gas-phase reaction AlH2(SiH3) → AlH + SiH4; transition-state theory on PBE0-D3(BJ) (remark: not checked against measurements); log10 k∞ (s⁻¹) at 400 °C: -0.7